{"formula": "SiN1.333 glass", "case": "substitutional strontium impurity at the silicon site, mean over sites, Fermi level at the valence band's top, against fcc Sr and Si", "xc": "r²SCAN", "remark": "the same calculation in HSE06 failed its lab check in oxides; a learned potential made the glass", "ΔEf (charge state 0) [eV]": 3.49, "ΔEf (charge state -1) [eV]": 4.29, "ΔEf (charge state -2) [eV]": 5.34}
{"formula": "amorphous Si73Al22Ca5 oxide", "xc": "r2SCAN+rVV10", "remark": "a learned potential made the glass; this method failed its lab check; its conductivities tend to be low", "vibrational thermal conductivity at 100 K in the Allen–Feldman model [W/mK]": 0.450, "vibrational thermal conductivity at 150 K in the Allen–Feldman model [W/mK]": 0.631, "vibrational thermal conductivity at 200 K in the Allen–Feldman model [W/mK]": 0.758, "vibrational thermal conductivity at 250 K in the Allen–Feldman model [W/mK]": 0.850, "vibrational thermal conductivity at 400 K in the Allen–Feldman model [W/mK]": 1.01, "vibrational thermal conductivity at 500 K in the Allen–Feldman model [W/mK]": 1.07}
{"formula": "Ge–Ti–Nb–Hf–O glass (13.6 at.% Ge, 8.7 at.% Ti, 6.1 at.% Nb, 3.9 at.% Hf and 67.7 at.% O)", "xc": "r2SCAN+rVV10", "remark": "a learned potential made the glass", "Cahill-Watson-Pohl minimum thermal conductivity at room temperature [W/mK]": 0.86, "high-temperature limit of the Cahill-Pohl minimum thermal conductivity [W/mK]": 0.94, "longitudinal sound velocity [km s⁻¹]": 4.63, "shear-wave velocity VS [km s⁻¹]": 2.50}
{"formula": "glassy CoZrSi (atomic ratio Co:Zr:Si = 79:13:8)", "xc": "r²SCAN", "remark": "a learned potential made the glass", "vibrational specific heat (harmonic, T = 100 K) [J/g·K]": 0.231, "vibrational specific heat (harmonic, T = 150 K) [J/g·K]": 0.307, "vibrational specific heat (harmonic, T = 200 K) [J/g·K]": 0.345, "vibrational specific heat (harmonic, T = 250 K) [J/g·K]": 0.367, "vibrational specific heat (harmonic, T = 300 K) [J/g·K]": 0.379, "vibrational specific heat (harmonic, T = 400 K) [J/g·K]": 0.392}